Computed values

When hexagonal NaNd3GeS7 in P63, no. 173 is calculated with HSE06 (remark: 4f levels left out), the computed min. direct gap is 3.11 eV.